monoclinic GaAl₇N₈ (space group No. 8), As replacing N (As_N), ordered alloy, substitution at a 2a site surrounded by 3 aluminum and 1 gallium atoms, on average 1.91 Å away
functional: HSE06
ZPL position for electron capture by a center of charge +1: 4.03 eV
lattice relaxation energy for electron capture by the +1 charge state: 0.65 eV
mean energy of the phonons coupled to electron capture by a center of charge +1: 69 meV
lower-bound estimate of the Huang–Rhys parameter S for electron trapping in charge state +1: 9.5
classical energy barrier to non-radiative electron capture by the defect in charge state +1: 4.40 eV
vertical emission energy for radiative electron capture by the +1 state: 3.38 eV

monoclinic As₂Se₃, interstitial O (Oᵢ)
functional: r²SCAN+rVV10 with HSE06 band edges
remark: a lower state may be missing
zero-phonon transition energy for hole capture by the q = -2 defect: 1.31 eV
Franck-Condon shift dFC for capture of a hole by a center of charge -2: 0.63 eV
luminescence band width at room temperature for capture of a hole by the defect with charge -2: 0.43 eV

wurtzite BeO, interstitial Si (Siᵢ)
functional: r²SCAN with HSE06 band edges
remark: a lower state may be missing; an unsure finite-size correction
ZPL position for electron capture by a center of charge +4: 5.62 eV
lattice relaxation energy for electron capture by the +4 charge state: 4.01 eV
emission bandwidth at room temperature for electron capture by a center of charge +4: 1.10 eV

monoclinic ScAl₇N₈ (space group No. 8), Fe replacing Al (Fe_Al), ordered alloy, Wyckoff position 2a, coordinated by 4 N at an average distance of 1.91 Å
functional: DD-RSH-CAM
remark: this method missed its lab check on levels
zero-phonon transition energy for hole capture by the q = -1 defect: 3.97 eV
Franck-Condon shift dFC for capture of a hole by a center of charge -1: 0.82 eV
mean phonon energy Eph for capture of a hole by the -1 charge state: 78 meV
lower bound on the Huang–Rhys factor S for hole capture in charge state -1: 10.6
classical barrier ΔEb for non-radiative hole capture in the -1 charge state: 3.01 eV
emission maximum assuming radiative hole capture by a center of charge -1: 3.14 eV

ferroelectric orthorhombic ZrO₂, Ce replacing Zr (Ce_Zr)
functional: DD-RSH-CAM
remark: not checked against measurements
zero-phonon transition energy for hole capture by the q = -1 defect: 4.12 eV
Franck-Condon shift dFC for capture of a hole by a center of charge -1: 1.19 eV
mean phonon energy Eph for capture of a hole by the -1 charge state: 75 meV
lower bound on the Huang–Rhys factor S for hole capture in charge state -1: 15.9
classical barrier ΔEb for non-radiative hole capture in the -1 charge state: 1.80 eV
emission maximum assuming radiative hole capture by a center of charge -1: 2.93 eV

rutile GeO2 (space group P42/mnm), interstitial As
functional: r²SCAN with HSE06 band edges
remark: a lower state may be missing
zero-phonon transition energy for hole capture by the q = +1 defect: 2.92 eV
Franck-Condon shift dFC for capture of a hole by a center of charge +1: 1.32 eV
mean phonon energy Eph for capture of a hole by the +1 charge state: 59 meV
lower bound on the Huang–Rhys factor S for hole capture in charge state +1: 22.5
classical barrier ΔEb for non-radiative hole capture in the +1 charge state: 0.48 eV
luminescence band width at room temperature for capture of a hole by the defect with charge +1: 0.73 eV

c-Si, Er substitutional (Er_Si)
functional: HSE06
remark: not converged with the cell's size; a charge may not be stable; not checked against measurements
ZPL position for electron capture by a center of charge 0: 0.59 eV
lattice relaxation energy for electron capture by the 0 charge state: 0.26 eV
mean energy of the phonons coupled to electron capture by a center of charge 0: 25 meV
lower-bound estimate of the Huang–Rhys parameter S for electron trapping in charge state 0: 10.7
classical energy barrier to non-radiative electron capture by the defect in charge state 0: 0.10 eV
vertical emission energy for radiative electron capture by the 0 state: 0.32 eV

3R-MoS2 (space group R3m), interstitial N
functional: HSE06
remark: a lower state may be missing; this method missed its lab check on levels
ZPL position for electron capture by a center of charge 0: 0.72 eV
lattice relaxation energy for electron capture by the 0 charge state: 0.06 eV
vertical emission energy for radiative electron capture by the 0 state: 0.66 eV
emission bandwidth at room temperature for electron capture by a center of charge 0: 0.13 eV